BaPbS$_2$ (space group No. 6); AM05; mean atomic volume: 30 A^3/atom
BaYAgS$_2$Se (space group No. 63); DFT-HSE06; mean atomic volume: 26 A^3/atom
Al$_2$S$_3$ (space group No. 8); rVV10; mean atomic volume: 20 A^3/atom
TaMoCo$_6$ (space group No. 123); DFT (LDA); mean atomic volume: 11 A^3/atom
InAl$_2$N$_3$ (space group No. 164), at 3 GPa; DFT-r2SCAN; mean atomic volume: 10 A^3/atom
SrCdZn$_2$Sn (space group No. 44); r2SCAN+rVV10+SOC; mean atomic volume: 23 A^3/atom
ordered In$_{0.5}$Al$_{0.5}$P (space group No. 122), +1.5% biaxial strain in the (001) plane; MS-PBEl; mean atomic volume: 24 A^3/atom
Hf$_2$TiS$_6$ (space group No. 12); rVV10; mean atomic volume: 22 A^3/atom
MgPbSnSe$_3$ (space group No. 156); DFT-r2SCAN; mean atomic volume: 26 A^3/atom
Pt$_5$Cu (space group No. 65); DFT-HSE06; mean atomic volume: 15 A^3/atom
Au$_2$Ag$_8$InSb (space group No. 12), at 10 GPa; DFT-HSE06; mean atomic volume: 17 A^3/atom
Cu$_2$HfAs$_2$ (space group No. 164); DFT-HSE06; mean atomic volume: 17 A^3/atom
HfTiBS (space group No. 186); DFT-r2SCAN; mean atomic volume: 15 A^3/atom
TlMgInI$_2$Br$_4$ (space group No. 5); DFT-r2SCAN; mean atomic volume: 36 A^3/atom
BaGa$_2$Si$_2$ (space group No. 164); DFT (LDA); mean atomic volume: 23 A^3/atom
RbNaMgO$_2$ (space group No. 15); DFT-r2SCAN; mean atomic volume: 16 A^3/atom
Sr2Ir2AlSi (space group P4mm), -3% biaxial strain in the (001) plane; MACE-MPA-0 (machine-learned potential); mean atomic volume: 24 A^3/atom
Nb$_2$Ni$_3$RhAl$_6$ (space group No. 107), at 5 GPa; DFT-HSE06; mean atomic volume: 13 A^3/atom
Na$_2$H$_2$ClF$_3$ (space group No. 6); DFT-r2SCAN; mean atomic volume: 14 A^3/atom
SiSn (space group Cm); DFT-r2SCAN; mean atomic volume: 27 A^3/atom
Cu$_2$CdGeSe$_3$Te (space group No. 8), -0.5% uniaxial strain along [010]; DFT (LDA); mean atomic volume: 23 A^3/atom
Ti$_2$CuPd$_5$ (space group No. 139), -2.4% biaxial strain in the (001) plane; CHGNet 0.3.0 (machine-learned potential); mean atomic volume: 15 A^3/atom
Sr2HfO4 (space group Pbam); vdW-DF3-opt1; mean atomic volume: 15 A^3/atom
Ba$_3$SSe$_2$ (space group No. 164); PET-OMAD-S (machine-learned potential); mean atomic volume: 34 A^3/atom